C (Fd-3m), (111) surface, 8.2 Å film, hydrogen-capped; optB88-vdW; ionization energy: 3.77 eV
monoclinic hafnium titanium oxide HfTiO4(001) (P21), film 15.2 angstroms in thickness; DFT (PBEsol); ionization energy: 4.17 eV
rutile GeO2(101), film 9.7 angstroms in thickness; PBEsol+D3(BJ); ionization energy: 7.35 eV
tetragonal AgO4I(100) (I-42m), film 7.8 angstroms in thickness; hybrid DFT (HSE06); ionization energy: 7.43 eV
In2TeSe, sheet; HSEsol (remark: doubtful); ionization energy: 5.97 eV
tetragonal Pb2SSe(110) (P4/mmm), film 9.2 angstroms in thickness; DFT (PBE); ionization energy: 4.44 eV
zinc-blende AlP(110), film 9.7 angstroms in thickness; PBE+D3(BJ); ionization energy: 5.56 eV
trigonal BiSbI6 (P312), 2D sheet, number of layers: 2; PBE+D3(BJ); ionization energy: 6.11 eV
stishovite (SiO2) (P42/mnm), (110)-oriented surface, film 14.8 angstroms in thickness; DFT (r2SCAN); ionization energy: 8.24 eV; vs experiment: SiO2 (amorphous): ionisation energy = 9.4 eV
cubic barium silver antimonide Ba2AgSb(110) (Fm-3m), film 11.6 angstroms in thickness; DFT (PBEsol); ionization energy: 2.85 eV
orthorhombic zinc titanium oxide ZnTiO3(010) (Pna21), film 10.2 angstroms in thickness; hybrid DFT (HSE06); ionization energy: 7.73 eV
monoclinic Bi2Sb4Te9 (Cm), 2D sheet, 1-layer-thick film; PBE+D3(BJ); ionization energy: 5.05 eV
trigonal mercury zinc selenide HgZnSe2(11-20) (P3m1), film 8.3 angstroms in thickness; LAK; ionization energy: 5.91 eV
Bi3SbTe6 (Cm), sheet, 2 layers; PBE+D3(BJ) (remark: doubtful); ionization energy: 4.85 eV
rhombohedral SnGe4SeTe4(11-20) (R3m), film 6.3 angstroms in thickness; DFT-LDA; ionization energy: 5.21 eV
HgZnSeTe (P3m1), (11-20) surface, 8.6 Å film; DFT (r2SCAN); ionization energy: 5.68 eV
trigonal magnesium zinc oxide Mg2ZnO3(10-10) (P-3m1), film 10.4 angstroms in thickness; DFT (PBE); ionization energy: 4.04 eV
In4Te2SeS, 2D sheet; PBE+D3(BJ) (remark: doubtful); ionization energy: 5.16 eV
CuPt-ordered GaAlAs2(11-20), film 8.1 angstroms in thickness; DFT (PBE); ionization energy: 5.18 eV
AgCuBr2 (R3m), (11-20) surface, 8.4 Å film; HSEsol; ionization energy: 6.43 eV
monoclinic hafnium zirconium titanium sulfide Hf2ZrTiS8 (C2/m), 2D sheet, 1-layer-thick film; PBE+D3(BJ); ionization energy: 6.18 eV
monoclinic LuVAs2Cl2 (Pm), 2D sheet, 1-layer-thick film; PBE+D3(BJ) (remark: doubtful); ionization energy: 5.39 eV
wurtzite AlN (P63mc), (10-10) surface, 16.1 Å film; PBE+D3; ionization energy: 5.54 eV; vs experiment: AlN (P63mc): ionisation energy = 9.5 eV (air-exposed epitaxial film, unchanged after sputter and anneal, synchrotron ARUPS)
InGa2P3 (Imm2), (010) surface, 5.9 Å film; HSE06@PBE; ionization energy: 5.76 eV